Simulation summary

Q: What does PBEsol give for W<sub>2</sub>Ti<sub>2</sub>Si<sub>3</sub>Ge (No. 25) (biaxial ε<sub>∥</sub> = -2%, (010) plane)?
A: The longest center-to-vertex distance in the Ti coordination polyhedron is 2.980 Å and the relative change in the (010) interplanar spacing is 1.495 %.

Task: estimate the LDA result for ZrTiPb<sub>2</sub> (No. 51) (+3% [100] uniaxial strain).
Answer: longest center-to-vertex distance in the Ti coordination polyhedron 3.360 Å and mean transverse normal strain -1.148 %